compound  system  method  remark  result
amorphous InGaZnO4  O atom (of a hydroxyl; neighbours In at 2.19 Å (which has 6 O), In at 2.21 Å (5 O), In at 2.30 Å (5 O); H at 0.971 Å; 0.97 Å from the defect) at an O vacancy holding two H (charge +2; as one H on metal and a hydroxyl; the missing O was bonded to 2 Ga and 1 Zn; nearest metals Ga at 2.0 Å, Zn at 2.1 Å, Ga at 2.5 Å, Ga at 3.1 Å and In at 3.4 Å)  HSE06 ΔSCF on r²SCAN geometries  a learned potential made the glass; without the cell's charged background, about 0.2 eV higher per unit of positive charge  ΔBE(O 1s) relative to the O mean in the defect-free film 1.64 eV
Si0.5Ge0.5(100)-(2×1), with one H on each dimer atom  reaction Si-H* + AsH3 → Si-AsH2* + H2, 1.22 nm² cell, gas at 10 Pa  transition-state theory on r²SCAN+rVV10  this method missed its lab check on sticking probabilities; one random arrangement of the alloy; with estimated vibrations  log10 of the net turnover frequency in s⁻¹ at 150 °C, neglecting competing reactions -19.9; log10 of the net turnover frequency in s⁻¹ at 250 °C, neglecting competing reactions -15.7; log10 of the net turnover frequency in s⁻¹ at 350 °C, neglecting competing reactions -12.9; log10 of the net turnover frequency in s⁻¹ at 450 °C, neglecting competing reactions -10.9
H-covered (0001) surface of GaN  reaction CH3(g) + H* → CH4(g) (abstraction by a radical) at a surface Ga atom, H on three top atoms in four, 1.05 nm² cell  transition-state theory on r²SCAN+rVV10  this method missed its lab check on barriers  log10 of the rate in s⁻¹ per unoccupied site for gas-phase reactant at 1 Torr crossing the barrier at 700 °C 2.9; log10 of the rate in s⁻¹ per unoccupied site for gas-phase reactant at 1 Torr crossing the barrier at 900 °C 2.9; log10 of the rate in s⁻¹ per unoccupied site for gas-phase reactant at 1 Torr crossing the barrier at 1100 °C 3.0; log10 of the surface reaction rate constant in s⁻¹, starting from the adsorbed state, at 700 °C 8.8; log10 of the surface reaction rate constant in s⁻¹, starting from the adsorbed state, at 900 °C 9.5; log10 of the surface reaction rate constant in s⁻¹, starting from the adsorbed state, at 1100 °C 10.0
BH⁺ formation from gas-phase BH2 (e⁻ + BH2 → BH⁺ + H + 2e⁻)  -  CCSD(T)//ωB97X-D3(BJ)  not checked against measurements  reaction threshold energy from thermochemistry at 0 K 13.18 eV
amorphous Al2O3 film surface with an areal OH density of 7.2/nm²  reaction [C4H4N]* + MoCl5 → Cl* + [C4H4N]MoCl4 at a full inhibitor layer of pyrrole (bound by pyrrole + OH* → C4H4N* + H2O; 2.7 per nm²), less one molecule per cell,, 1.11 nm² cell  rev-vdW-DF2//r²SCAN+rVV10  not checked against measurements; in the adsorbed product the ligand only bridges to the surface; one patch of a glass that a learned potential made; the slab has a lower form  reaction energy to the adsorbed products, relative to the separated reactants -1.02 eV
aqueous [Al(SO4)(OH)(H2O)4]  octahedral, singlet, ligand bound by 1 sulfuryl O; ligand, in any protonation state: sulfate  ωB97M-V/SMD//B3LYP-D4 with no outer waters  -  Al IAO atomic charge 1.47 e; IAO-derived net charge of bound SO4 -1.51 e; ⟨q_IAO⟩ of the H₂O ligands 0.17 e; net IAO charge on coordinated hydroxide -0.63 e; highest IAO charge on any H atom 0.447 e
4-layer stack of GaS in AbbA BccB CaaC AbbA stacking  sites lettered from the bottom, anions in capitals  HSE06 on r²SCAN+rVV10 geometries  not checked against measurements  E_v(Γ) vs. top-surface vacuum level -6.277 eV; VBM weight on layer 1 from the bottom 13 %; VBM weight on layer 2 from the bottom 36 %; VBM weight on layer 3 from the bottom 38 %; VBM weight on layer 4 from the bottom 14 %; E_CBM at M w.r.t. the vacuum above the top surface -3.728 eV
symmetrical tilt grain boundary (30-34)[1-210] in hcp osmium  -  DFT-PBEsol  not checked against measurements  work of separation into two free surfaces 5.75 J/m^2
m-hafnium oxide  hafnium-site tantalum (Ta_Hf), net spin 0 μB at charge +1 and 1 μB at charge 0  DFT (r2SCAN)  the host also self-traps holes; such values missed their lab check  emission FWHM at 0 K for hole capture in charge state 0 0.52 eV
gas-phase reaction BiH2(vinyl) → BiH2 + vinyl  -  ωB97M-V//PBE0-D3(BJ)  not checked against measurements  BDE at 298 K 232.0 kJ mol⁻¹; ΔG_rxn at 298 K and 1 bar 184 kJ mol⁻¹; ΔG_rxn at 500 K and 1 bar 151 kJ mol⁻¹; ΔG_rxn at 700 K and 1 bar 118 kJ mol⁻¹
amorphous HfO2 between TiN(001) electrodes  O atom (bonded to 3 Hf at 2.07 to 2.18 Å; 4.1 Å into the amorphous HfO2 from the electrode's outer plane) in a stack  DFT (r2SCAN)  one small model of the interface; the stack has a lower, rebuilt form  q_Bader(O) in the ground state -1.33 e; core-hole-induced increase in on-site electron occupation for bands within about 1 eV of E_F 0.00
dissociation of adsorbed CH2C to adsorbed CH2 and C on the Al termination of γ-TiAl(110)  -  harmonic transition-state theory on r²SCAN+rVV10//rev-vdW-DF2  the same calculation in rev-vdW-DF2 missed its lab check on barriers; the slab's lower magnetic state isn't used  log10 of the forward rate constant in s⁻¹ at 200 °C -1.2; log10 of the forward rate constant in s⁻¹ at 300 °C 1.2; log10 of the forward rate constant in s⁻¹ at 400 °C 2.9; log10 of the reverse rate constant in s⁻¹ at 300 °C, per site at unit coverages -2.3
the reaction NH3* → NH2* + H* on Mo(110) precovered with 7.1 CO per nm²  1.12 nm² cell  RPBE//rev-vdW-DF2  the layer rearranges into a higher form than its reference, and a lower one may exist; any barrier to entering the layer is left out  apparent activation energy relative to the gas-phase reactant 0.47 eV
one added water molecule (whole or as two hydroxyls) in amorphous Ga-Zn oxide (Ga:Zn = 1:2)  at a site beside a void where it rests at charge 0 as two hydroxyls, with O bonded to Ga at 1.87 Å, Zn at 1.98 Å, and O bonded to Zn at 1.95 Å, Zn at 2.03 Å, Zn at 2.05 Å, Fermi level at the conduction band minimum, against water vapour  hybrid DFT (HSE06)  a learned potential made the glass; not checked against measurements, and a related check on crystals missed; without dispersion; one site in one model; includes a lasting rearrangement of the glass  energy of formation for charge state 0 -1.73 eV
gaseous Ir(CO)3(NO)  name: tricarbonyl(nitrosyl)iridium  r²SCAN-D4//ωB97X-D3(BJ)  not checked against measurements  ionisation energy (vertical) 9.04 eV; adiabatic IE 8.56 eV; vertical electron affinity (VEA) 0.54 eV; EA (adiabatic) 1.60 eV; vertical photodetachment energy of the anion 2.38 eV
hydroxylated β-Ga2O3(010) at a terminal OH coverage of 5.8 nm⁻² and a bridging OH coverage of 5.8 nm⁻²  surface Ga atom (bonded to 5 O, and to N of the adsorbate; 1.7 Å below the adsorbate-free surface's top heavy atom) beside the adsorbed product of the step O-H* + Hf(NMe2)4 → O-Hf(NMe2)3* + HNMe2, coverage 0.73 per nm²  r²SCAN on r²SCAN+rVV10 geometries  the product may have lower forms  ground-state q_Bader(Ga) 1.91 e; atoms-in-molecules (AIM) charge on Ga with the core vacancy present and its charge counted 2.25 e